{"formula": "the gas-phase reaction TeH(NCO) → TeH + NCO", "xc": "ωB97M(2)//PBE0-D3(BJ)", "remark": "not checked against measurements; spin-orbit coupling is treated only roughly", "bond dissociation enthalpy, ΔH_298 [kJ mol⁻¹]": 242.3}
{"formula": "gas-phase reaction GeH2F2 → GeH2F + F", "xc": "CCSD(T)//PBE0-D3(BJ)", "bond dissociation enthalpy, ΔH_298 [kJ mol⁻¹]": 542.1}